Simulation summary

Formula; Symmetry; System; Theory; Remark; Result; experiment
V_O near the interface of m-HfO2 (001) over amorphous SiO2; -; 0.2 Å into the monoclinic HfO2 from interface 1, at a site bonded to 2 Hf + 1 Si; TASK; "one site in one model; shallow levels aren't counted; the defect moves or rebonds away from this site"; "favoured charge state with the Fermi level at the valence band edge of monoclinic HfO2 2 e; most stable charge state with the Fermi level at the conduction-band minimum of monoclinic HfO2 -1 e"; -
tetragonal TiAl3; #139; germanium impurity atoms dissolved, rich limits from the elemental reference phases or the onset of spontaneous vacancy formation, neglecting secondary compound phases; optB86b-vdW on r2SCAN geometries; "the same calculation in r2SCAN missed its lab check; this route is in doubt"; "Q (V_Al mechanism, equilibrium, Ti-rich, from the most stable site) 2.63 eV; equilibrium activation energy Q for diffusion via Al vacancies in the Al-rich limit, measured from its lowest-energy site 3.17 eV"; -
amorphous InGaZnO4; -; "O atom (bonded to 1 In and 2 Ga; 3.02 Å from the defect) at interstitial H (charge +1; as a hydroxyl; nearest metals Ga at 2.4 Å, Zn at 2.5 Å, In at 2.7 Å, Ga at 2.8 Å and In at 3.1 Å)"; LAK on r2SCAN geometries; "such values missed their lab check; a learned potential made the glass"; ¹⁷O quadrupole coupling constant (C_Q) 4.97 MHz; -
rutile TiO2 with 5 Zr for Ti in 8 formula units; -; one quasi-random cell, stress-free, space group Imm2, the ideal rutile cell's axes a ≤ b; GGA-PBEsol; "the same calculation in r2SCAN+rVV10 missed its lab check; the cell is polar, so this may be a frozen ferroelectric's response; undoped rutile TiO2 comes out much too soft"; "soft-mode frequency (E ∥ a) 166 cm-1; ω_soft (E ∥ b) 166 cm-1; soft-mode wavenumber along c 173 cm-1; soft-mode dielectric strength normalised to the sum over all polar phonons (E ∥ a) 0.44; b-axis soft-mode contribution normalized to the b-axis ionic dielectric constant 0.44; proportion of the ionic dielectric response along c arising from the soft phonon 0.25"; -
gas-phase reaction SeH(vinyl) → Se + C2H4; -; -; r2SCAN-D4//PBE0-D3(BJ); not checked against measurements; reaction enthalpy change, ΔH_rxn (298 K) 171.1 kJ mol⁻¹; -
amorphous In-Ga-Zn oxide (In:Ga:Zn = 2:2:1); -; "In atom (bonded to 5 O and 1 H; to 6 O without the defect; 1.93 Å from the defect) at interstitial H (charge -1; as H on metal; nearest metals Zn at 1.6 Å, In at 1.9 Å, In at 3.0 Å, Zn at 3.3 Å and Zn at 3.3 Å)"; HSE06 on r2SCAN geometries; "such values missed their lab check, which had only other elements; a learned potential made the glass; usually not the lowest form at this charge; includes a lasting rearrangement of the glass"; ¹¹⁵In quadrupolar coupling constant C_Q -143 MHz; -
gas-phase bond fission of TaHCl3 yielding TaCl3 + H; -; -; r2SCAN-D4//ωB97X-D3(BJ); "not checked against measurements; a ground state's spin is unsure"; BDE at 0 K 2.81 eV; -
diamond cubic Si; #227; Ta interstitial (Ta_i), total spin moment of 1 μB in the 0 charge state and 0 μB in the -1 charge state; HSE; -; "trap level E_t − E_v (0/-1) 0.98 eV; trap depth E_c − E_t (0/-1) 0.16 eV"; Si (Fd-3m): defect level below the conduction band = 0.22 eV (for Ta, acceptor, interstitial)
monoclinic ZrO2; P21/c; interstitial Mg, in the lowest form on its migration path; r²SCAN; "a rival form or path lies close; not checked against measurements"; "relaxation volume (charge state +2, electron reservoir at the VBM) 7.1 Å³; relaxation volume (charge state +2, electron reservoir at the CBM) 7.3 Å³"; -
alpha-SnO; -; tin–oxygen divacancy (V_Sn–V_O), charge 0, atom: O with 3 Sn at 2.09 to 2.13 Å, 2.5 Å from the defect; r²SCAN; -; "ground-state q_Bader(O) -1.28 e; Bader charge difference Δq of O (defective minus pristine crystal) 0.04 e"; -
hexagonal SiC (4H, P6₃mc) with 1.3×10²¹ Ga atoms/cm³ occupying 2.78% of the C positions; -; neutral impurity under periodic boundary conditions, hexagonal-layer site surrounded by 4 Si, site-symmetry group 3m, cell held at the undoped r2SCAN lattice, without spin-orbit coupling; HSE06 on r2SCAN geometries; "not checked against measurements; another form is close in energy, and other methods may prefer it"; "E_C(doped) − E_C(undoped) with the host cores aligned 0.003 eV; unfolded spectral weight of the conduction band minimum 95 %; atom-projected weight of Ga at the conduction band edge E_C 3.9 %; conduction band edge spin splitting (minority minus majority) 0.012 eV"; -
O interstitial defect in amorphous Ga2O3; -; at the position where it settles into a peroxide moiety at charge 0, one O bridging Ga atoms at 1.92 and 2.08 Å, the other bridging Ga atoms at 1.89 and 2.10 Å; DD-PBE0; "a learned potential made the glass; not checked against measurements, and a related check on crystals missed; a single hole may be bound too weakly; one site in one model"; "trap depth E_c − E_t (0/-1) 1.95 eV; trap level E_t − E_v (0/-1) 3.03 eV"; -
non-crystalline SiO2 with 4.1 surface OH groups per square nanometer; -; "reaction O-[C8H11O2Si]* + MoCl5 → O-MoCl4* + [C8H11O2Si]Cl at a full inhibitor layer of trimethoxy(phenyl)silane (bound by SiPh(OMe)3 + H* → SiC8H11O2* + CH4O; 2.1 per nm²), 1.45 nm² periodic slab model"; HSE06-D3(BJ)//r2SCAN+rVV10; "not checked against measurements; an unconfirmed saddle; one patch of a glass that a learned potential made; the slab has a lower form"; "apparent activation energy relative to the separated reactants 1.50 eV; transition-state energy relative to the adsorbed state 2.31 eV"; -
reaction H2* → 2 H* on Ni/Si-terminated NiSi(111) precovered with 5.2 H per nm²; -; periodic surface cell of 1.16 square nanometres; r2SCAN+rVV10//rev-vdW-DF2; "the same calculation in rev-vdW-DF2 missed its lab check on clean surfaces' barriers; the layer rearranges into a higher form than its reference, and a lower one may exist; the search may have missed a lower arrangement of the layer; it binds differently on the clean surface"; ΔE_TS relative to the clean surface (gas-phase reference for both) 0.33 eV; -
Ni(CO)2⁻ formation through loss of neutral C2H4 in DEA to gaseous Ni(C2H4)(CO)2; -; -; PBE0-D3(BJ)//ωB97X-D3(BJ); "not checked against measurements; the double hybrid and the other functionals disagree"; reaction threshold energy from thermochemistry at 0 K 0.79 eV; -
NH3* + O* → NH2* + OH* step on the (321) surface of Mo; -; -; harmonic transition-state theory on optB88-vdW//rev-vdW-DF2; the same calculation in rev-vdW-DF2 missed its lab check on barriers; log10 of the reverse reaction rate per site in s⁻¹ at unit coverages and 300 °C 3.0; -
wurtzite AlN; #186; Ge at the N position (Ge_N), charge 0, spin 1/2, about C1 symmetry, nucleus: Al with 3 N at 1.85 to 1.88 Å and 1 Ge at 2.28 Å, 2.28 Å from the atom with the most spin; r2SCAN on HSE06 geometries; -; "e²qQ/h of ²⁷Al 6.57 MHz; site spin magnetisation (Voronoi-cell integration) 0.119 electrons"; -
gas-phase dissociative electron attachment e⁻ + HfPh(OMe)3 → Hf(OMe)3 + Ph⁻; -; -; r2SCAN-D4//ωB97X-D3(BJ); not checked against measurements; reaction threshold energy from thermochemistry at 0 K 2.71 eV; -
single Mo adatom on Cu(111) with Bi in a quarter of its top layer; -; -; transition-state theory on PBEsol with r2SCAN+rVV10's prefactor; "not checked against measurements; the adatom is metastable, as it's lower once it enters or rearranges the surface; functionals disagree on its spin; the added element's arrangement is assumed"; "jump rate per path along the easiest diffusion direction at 25 °C 61 s⁻¹; jump rate per path along the easiest diffusion direction at 100 °C 8100 s⁻¹; jump rate per path along the easiest diffusion direction at 250 °C 2.1e+06 s⁻¹; jump rate per path along the easiest diffusion direction at 400 °C 4.6e+07 s⁻¹"; -
amorphous In2O3; -; "O atom (bonded to 3 In; 3.84 Å from the defect) at interstitial H (charge -1; as H on metal; nearest metals In at 2.0 Å, In at 2.0 Å, In at 2.6 Å, In at 2.8 Å and In at 3.4 Å)"; r²SCAN; "not checked against measurements; a learned potential made the glass; usually not the lowest form at this charge; without the cell's charged background, about 0.2 eV higher per unit of positive charge; with the core hole its sign may differ"; "initial-state contribution to the O 1s binding energy shift from the average over O atoms in the defect-free film -0.07 eV; ΔE_B(O 1s, initial state) with respect to the same site in the defect-free cell -0.06 eV"; -
Ti2AlN; P63/mmc; Cu migration by the vacancy mechanism, on Al's site, paired with a vacancy of Al; r²SCAN; "not checked against measurements; activation energies built on it missed their lab check"; "migration barrier within the (001) plane 0.80 eV; maximum saddle-point energy of the dopant-moving jumps, with the lowest dopant–vacancy pair as zero 0.72 eV"; -
[Hf(C2H4NO2)(OH)5]²⁻ in aqueous solution; -; "pentagonal bipyramidal, singlet, ligand bound by 1 amine N and 1 carboxyl O; ligand, in any protonation state: glycinate"; ωB97M-V/SMD//B3LYP-D4 with no outer waters; -; "energy of the highest occupied molecular orbital -9.746 eV; E_LUMO (possibly a diffuse state) 0.906 eV; solvation free energy (continuum model) -885.3 kJ mol⁻¹; dipole moment in the center-of-mass frame 8.83 D"; -
Al(100) surface carrying 25.1 adsorbed oxygen atoms per nm², with no termination before adsorption; -; in-plane supercell area: 1.27 nm2; r2SCAN+rVV10; "a rebuilt layer, which a real surface needn't reach; this method missed its lab check on level shifts"; "work function Φ 3.33 eV; shift in work function (ΔΦ) caused by the surface modification -1.09 eV"; -
NO overlayer on NiAl(110) with both Al and Ni exposed; -; periodic surface cell of 0.94 square nanometres; optB88-vdW//rev-vdW-DF2; "not checked against measurements; the surface itself rearranges"; integral adsorption energy per adsorbate at 8.5 nm⁻² (negative if bound) -1.72 eV; -
3C-SiC; #216; vacancy–N complex (V_C–N_C), in the lowest-lying minimum on its diffusion path; GGA-PBEsol; "a rival form or path lies close; the pair may not be bound; not checked against measurements"; "minimum principal component of the elastic dipole tensor, charge state +2, Fermi level at the valence band maximum (positive for expansion) -8.4 eV; middle of the three eigenvalues of the elastic dipole P, charge state q = +2, Fermi level pinned at the VBM, P > 0 for expansion -8.2 eV; largest eigenvalue of the defect force-dipole tensor at charge +2, with the Fermi level at the valence band edge (positive when the defect expands the lattice) 1.2 eV"; -
gaseous GaH2(NHMe); -; name: dihydrido(methylamido)gallium; ωB97M-V//ωB97X-D3(BJ); -; "N 2p component of the MO emptied upon vertical ionization 77 %; H 1s component of the MO emptied upon vertical ionization 11 %; Ga 4p component of the MO emptied upon vertical ionization 8 %; RMS radius of the orbital vacated by vertical ionization 1.4 angstrom"; -
clean W(110) surface; -; "reaction HfCp(NMe2)3 → C11H22HfN3* + H* (by C-H scission; HfCp(NMe2)3 = (cyclopentadienyl)tris(dimethylamido)hafnium) at a full inhibitor layer of trimethoxy(propyl)silane (bound by Si(nPr)(OMe)3 → SiC5H13O2* + CH2O* + ½ H2; 2.0 per nm²), 1.48 nm² periodic slab model"; r2SCAN+rVV10; the inhibitors move aside, over an unknown barrier; "d(C–H) of the reacting pair at the TS 1.70 angstrom; d(H–W) of the reacting pair at the TS 1.84 angstrom; d(C–W) of the reacting pair at the TS 2.71 angstrom"; -
polar orthorhombic (Pca21) HfO2 with Eu on 6.25% of the cation sites and compensating vacancies on 1.56% of the O sites; -; σ = 0, Hf30Eu2O63 SQS (one configuration), monodomain, direction 1 = longest axis, direction 3 = +P defined from the fluorite structure; GGA-PBEsol; not checked against measurements; "piezoelectric tensor element e33 -1.35 C/m2; piezoelectric tensor element e31 -1.39 C/m2; piezoelectric tensor element e32 -1.40 C/m2; piezoelectric tensor element e15 -0.21 C/m2; piezoelectric tensor element e24 0.64 C/m2"; -
ZrSiO4; I41/amd; P on Zr's site; r2SCAN with HSE06 band edges; this method missed its lab check on levels; "zero-phonon line (ZPL) for electron capture at q = +1 3.66 eV; lattice relaxation energy for electron capture by the +1 charge state 2.28 eV; mean phonon energy E_ph for capture of an electron by the +1 charge state 76 meV; S (Huang–Rhys, lower bound) for e⁻ capture at q = +1 30.2; classical CC-diagram barrier to nonradiative electron trapping by a defect of charge +1 0.21 eV; PL FWHM (300 K, electron capture, initial charge +1) 1.03 eV"; -
SnF4(001); -; reaction Sn* + NH3(g) → Sn(NH3)* at a top Sn atom (originally bonded to 6 F), 1.65 nm² cell; rev-vdW-DF2//r2SCAN+rVV10; not checked against measurements; ΔE_rxn for the ligand-uptake step -1.62 eV; -
Ga-Zn-O in the amorphous phase (Ga:Zn at. ratio 1:5); -; "O atom (bonded to 1 Ga and 2 Zn; 2.90 Å from the defect) (the higher in coupling of 2 such) at an O vacancy holding one H (charge -1; as H on metal; the missing O was bonded to 1 Ga and 2 Zn; nearest metals Zn at 1.8 Å, Zn at 2.1 Å, Zn at 2.7 Å, Zn at 2.7 Å and Ga at 2.9 Å)"; HSE06 on r2SCAN geometries; "such values missed their lab check; a learned potential made the glass; metals trap two of the electrons, and in HSE06 such forms are almost never as stable as charge +1; the sign means little, as η is near 1"; ¹⁷O quadrupole coupling constant (C_Q) 4.67 MHz; -
the gas-phase reaction Ru(tBu-amd)2(CO)2 → Ru(tBu-amd)2(CO) + CO; -; tBu-amd: N,N'-di-tert-butylacetamidinato; PBE0-D3(BJ); this method missed its lab check; "bond strength as the dissociation enthalpy at T = 298 K 192.3 kJ mol⁻¹; reaction entropy ΔS_r (298 K, 1 bar) 178 J/(mol K)"; -